With DFT-PBEsol, we obtain for W3MoO12 (P4) (-3% biaxial strain in the (100) plane) an energy relative to the unstrained cell of 15.76 meV/atom and a mean in-plane stress, positive in tension of -6.932 GPa.
Calculations on orthorhombic Sn8AuNi (C222, no. 21) (under biaxial strain of +3% in the (001) plane, other dimensions fixed) with MACE-MPA-0 (machine-learned potential) yield an energy relative to the unstrained cell of 15.28 meV/atom and a mean in-plane stress, positive in tension of 3.028 GPa.
Calculations on rhombohedral AlZnScO4 (R3m, no. 160) (ε_biax = -3% in the (0001) plane) with DFT-PBEsol yield an energy relative to the unstrained cell of 21.26 meV/atom and a mean in-plane stress, positive in tension of -10.79 GPa.
With MACE-MPA-0 (machine-learned potential), we obtain for orthorhombic ZrP2 (Pnma, no. 62) (+1% [010] uniaxial strain) an energy relative to the unstrained cell of 1.023 meV/atom and a uniaxial stress, positive in tension of 2.030 GPa.
With DFT-PBE, we obtain for alpha-quartz SiO2 (P3221) (-3% biaxial strain in the (0001) plane) an energy relative to the unstrained cell of 6.503 meV/atom and a mean in-plane stress, positive in tension of -2.916 GPa.
Calculations on trigonal Sn5SiGe6 (P31m, no. 157) (ε_biax = +2% in the (0001) plane) with GFN1-xTB (tight binding) yield an energy relative to the unstrained cell of 7.989 meV/atom and a mean in-plane stress, positive in tension of 2.338 GPa.
With Stillinger-Weber (force field), we obtain for trigonal Zn6SeS2Te3 (P31m, no. 157) (ε_biax = +0.8% in the (0001) plane) an energy relative to the unstrained cell of 1.650 meV/atom and a mean in-plane stress, positive in tension of 1.357 GPa.
With DFT-PBEsol, we obtain for rhombohedral HfC (R3m, no. 160) (under biaxial strain of +2.4% in the (11-20) plane, other dimensions fixed) an energy relative to the unstrained cell of 18.06 meV/atom and a mean in-plane stress, positive in tension of 7.535 GPa.
Calculations on rhombohedral LaCsNF (R3m, no. 160) (+1.5% [11-20] uniaxial strain) with CHGNet 0.3.0 (machine-learned potential) yield an energy relative to the unstrained cell of 1.070 meV/atom and a uniaxial stress, positive in tension of 0.913 GPa.
Calculations on tetragonal HfO2 (P4_2/nmc, no. 137) (+2% [001] uniaxial strain) with PET-OMat-S (machine-learned potential) yield an energy relative to the unstrained cell of 3.445 meV/atom and a uniaxial stress, positive in tension of 4.675 GPa.
With GFN1-xTB (tight binding), we obtain for trigonal Sn5Ge7 (P3, no. 143) (+1.2% [0001]/[11-20] shear strain) an energy relative to the unstrained cell of 0.259 meV/atom and a shear stress of 0.249 GPa.
With PET-OMAD-S (machine-learned potential), we obtain for SrPb3 (Pm-3m) (+3% biaxial strain in the (111) plane, other dimensions held) an energy relative to the unstrained cell of 13.42 meV/atom and a mean in-plane stress, positive in tension of 2.168 GPa.
Calculations on MgO (Fm-3m) (+1.5% uniaxial strain along [111]) with rigid-ion Morse (force field) yield an energy relative to the unstrained cell of 1.751 meV/atom and a uniaxial stress, positive in tension of 3.958 GPa.
Calculations on Cu2CdSnTe4 (I-42m) (+1.2% biaxial strain in the (001) plane) with DFT-PBEsol yield an energy relative to the unstrained cell of 1.442 meV/atom and a mean in-plane stress, positive in tension of 0.667 GPa.
Calculations on α-IrNa2O3 (+0.75% [100] uniaxial strain) with SevenNet-l3i5 (machine-learned potential) yield an energy relative to the unstrained cell of 0.264 meV/atom and a uniaxial stress, positive in tension of 0.960 GPa.
With MACE-MPA-0 (machine-learned potential), we obtain for orthorhombic Sn2Ag3Au3 (Amm2, no. 38) (under biaxial strain of -3.6% in the (001) plane, other dimensions fixed) an energy relative to the unstrained cell of 28.36 meV/atom and a mean in-plane stress, positive in tension of -7.315 GPa.